Simulation summary

GLLB-SC gives low quartz (SiO$_2$) a conduction-band effective mass of 0.54 m0. In the lab, SiO2 (amorphous) shows an electron mass of 0.5 m_e (film, tunnelling effective mass, thermally grown thin oxide, Fowler-Nordheim tunnelling). rev-vdW-DF2 gives H2TeO4 [P212121] (-0.75% biaxial strain in the (001) plane) a conduction-band effective mass of 0.57 m0. PBE+D3(BJ) gives In$_6$Ga$_2$Se$_5$S$_3$ [P3m1, #156] (uniaxial [1$\bar{1}$00] strain of +3%, laterally clamped) (remark: doubtful: the gap is so narrow that the bands may be inverted) a conduction-band effective mass of 0.07 m0. RPBE predicts that Cd4SSe3 [Cm] (+2% uniaxial strain along [010]) has a conduction-band effective mass of 0.09 m0. LAK predicts that BaMgTe$_4$ [P2$_1$/c, #14] has a conduction-band effective mass of 0.46 m0. GLLB-SC predicts that NaAsF$_6$ [Fm$\bar{3}$m, #225] (remark: doubtful: the pseudopotential, basis or grid may have caused an error) has a conduction-band effective mass of 1.21 m0. PBE gives ordered PbS0.25Se0.25Te0.5 [Pmm2] (+1.6% biaxial strain in the (001) plane, other dimensions held) (remark: doubtful: the result may have an error that comes from the set-up or the analysis) a conduction-band effective mass of 0.23 m0. LDA predicts that α-PbO2-type SnO$_2$ [Pbcn, #60] has a conduction-band effective mass of 0.16 m0. In the lab, SnO2 (P42/mnm) shows an electron mass of 0.3 m_e (density-of-states).